Calculated properties

| formula | symmetry | case | theory | remark | result |
|---|---|---|---|---|---|
| InGa7Se6S2 | P3m1 | +1% uniaxial strain along [11-20] | r²SCAN+D3(BJ) | - | ΔE vs. the undeformed cell 0.696 meV atom⁻¹; uniaxial stress (tension positive) 0.892 GPa |
| SnHg4Se4Te | I-4m2 | - | r²SCAN+SOC | - | DOS near EF (about ±0.2 eV) 0.165 states/eV per atom |
| Ca2CoPt3 | R-3m | - | SCAN+rVV10 | not the ground state | net spin moment 0.28 μ_B/atom |
| ordered Sn0.6Ge0.4 | Imm2 | at 0.5 GPa | PET-OMat-S (machine-learned potential) | - | volume 31.0 A^3/atom |
| ordered AgIn1.5Al1.5 | R32 | - | DFT-PBEsol | doubtful | DOS near EF (about ±0.2 eV) 0.415 states/eV per atom |
| NaLiCdSnTe4 | I-4 | - | r²SCAN+SOC | doubtful | conduction-band effective mass 0.28 m0 |
| BeCd2ZnS4 | R3m | +2.4% uniaxial strain along [11-20] | DFT (r2SCAN) | - | ΔE vs. the undeformed cell 2.180 meV atom⁻¹; uniaxial stress (tension positive) 1.368 GPa |
| Sc3Ru2Ga | P4/mmm | - | optB88-vdW | - | DOS near EF (about ±0.2 eV) 0.514 states/eV per atom |
| Ag3AsSe4 | P-43m | -2.4% biaxial strain in the (111) plane | PBEsol+SOC | - | DOS near EF (about ±0.2 eV) 0.418 states/eV per atom |
| Sc2S2Se | Immm | -1% uniaxial strain along [001] | PET-MAD-S 1.6 (machine-learned potential) | - | volume 22.7 A^3/atom |
| Hg4Mg3Se2Te5 | R3m | - | revPBE0 | - | volume 33.3 A^3/atom |
| LaAu2Zn2 | Fmmm | - | DFT (r2SCAN) | - | volume 20.9 A^3/atom |
| TlGa3Al2P6 | P3m1 | - | MACE-MPA-0 (machine-learned potential) | - | volume 21.9 A^3/atom |
| LiY2RuO6 | P2_1/c | - | HISS | not the ground state; doubtful: differences from other cells or methods may come from unequal k-meshes, smearings or other settings | maximum local spin moment 1.939 μ_B |
| Nb3C2 | C2/m | - | DFT-PBEsol | - | bulk resistivity at room temperature 31.9 micro-ohm cm |
| Rb2CdGeSe4 | I-42m | - | r²SCAN+D3(BJ) | - | calculated minimum direct band gap 2.399 eV |
| SrCa2Tl2As4 | C2/m | - | DFT (LDA) | - | DOS near EF (about ±0.2 eV) 0.081 states/eV per atom |
| BaSrInRh3O8 | R3m | - | hybrid DFT (HSE06) | - | mass per unit volume 6.306 g cm⁻³; average nearest-neighbor distance 2.119 Å; cell parameter a 6.296 Å; c 17.87 Å; avg. distance from Sr to its 4 NNs 2.419 Å; avg. distance from Ba to its 4 NNs 2.606 Å |
| ordered Sr0.25Ca0.75O2 | P2 | - | SevenNet-0 (machine-learned potential) | - | bulk modulus K 86 GPa |
| SrMg5As4 | P-3m1 | - | DFT (r2SCAN) | - | conduction-band effective mass 0.40 m0 |
| Ge2S2SeTe | P3m1 | - | optB88-vdW | - | bulk modulus K 38 GPa |
| ordered Hf0.5Ti0.5Ge | P2/m | - | DFT-PBEsol | - | volume 16.9 A^3/atom |
| TiCu4ZnAl2 | P4/mmm | - | DFT (r2SCAN) | - | volume 13.1 A^3/atom |
| TaMo3 | Immm | - | DFT (r2SCAN) | - | cell parameter a 3.183 Å; b-axis lattice constant 4.502 Å; c 9.012 Å; mass per unit volume 12.06 g cm⁻³; average nearest-neighbor distance 2.737 Å; shortest bond length from Ta to its first coordination sphere 2.757 Å |